First-principles data

| crystal | functional | result |
|---|---|---|
| Sb(0001) (R-3m) on Ba₄As₂O(001) (I4/mmm) | r2SCAN+rVV10 | shortest distance across 3.56 Å; interface dipole 1.48 eV |
| WC(10-10) (P-6m2) on BeO(11-20) (P6₃mc) | r2SCAN+rVV10 | shortest distance across 1.58 Å; interface dipole 1.58 eV |
| TaSi₂(0001) (P6₄22) on MoTe₂(0001) (P6₃/mmc) | r2SCAN+rVV10 | shortest distance across 2.81 Å; interface dipole -0.05 eV |
| Y₂BiO₂(101) (I4/mmm) on Y₂O₃(110) (Ia-3) | r2SCAN+rVV10 | shortest distance across 2.12 Å; interface dipole 0.23 eV |
| Gd₂BiO₂(001) (I4/mmm) on ZrSe₃(001) (P2₁/m) | r2SCAN+rVV10 | shortest distance across 2.88 Å; interface dipole -0.86 eV |
| TbZn(100) (Pm-3m) on Ca₄P₂O(001) (I4/mmm) | r2SCAN+rVV10 | shortest distance across 2.35 Å; interface dipole 1.54 eV |
| Im-3m Fe(110) on Fd-3m C(110) | r2SCAN+rVV10 | shortest distance across 2.05 Å |
| ZnSe(110) (F-43m) on BiFeO₃(11-20) (R3c) | r2SCAN+rVV10 | shortest distance across 1.96 Å |